DFT results

Within PBEsol on rescaled r2SCAN geometries, He_{i} diffusion in AlTiN2 (I4_1/amd) (remark: not checked against measurements) is found to have an Em along [001] (no ZPE) of 0.31 eV and a ZPE-corrected migration barrier in the [001] direction (ZPE from r2SCAN) of 0.26 eV.
Within r2SCAN+rVV10 on rescaled r2SCAN geometries, C_{i} diffusion in iridium dioxide (IrO2) (P4_2/mnm) (at rest C takes a site of O and pushes that atom out) (remark: not checked against measurements) is found to have an Em along [001] (no ZPE) of 1.81 eV and a ZPE-corrected migration barrier in the [001] direction (ZPE from r2SCAN) of 1.78 eV.
Ar_{i} diffusion in ruthenium oxide (RuO2) (P4_2/mnm) was studied in r2SCAN meta-GGA (remark: not checked against measurements; run without spin, though r2SCAN would give the crystal moments; the small cell strains the interstitial, raising its energy; reaching this path from the most stable site may cost more), where its Em along [001] (no ZPE) equals 0.70 eV and its [001] migration barrier ΔE_mig including zero-point vibrational energy (ZPVE) equals 0.69 eV.